amorphous WO3 with 4.1 OH per nm² (a model of tungsten's native oxide) versus amorphous Si3N4 with 4.3 NH2 and 4.3 NH per nm², initial uptake of bis(acetylacetonato)dioxomolybdenum with no inhibitor, precursor at 10 Pa
functional: transition-state theory on r2SCAN+rVV10 (no better than guessing on published processes)
remark: this method missed its lab check on sticking probabilities; first steps on ideal surfaces, not a film's selectivity; one patch of a glass that a learned potential made; the slab has a lower form; this approach missed its lab check on selectivity; uptake on Si3N4 may be too low; uptake on oxidised W is rough
log10 of the uptake rate on oxidised W over that on Si3N4 (250 °C): -0.7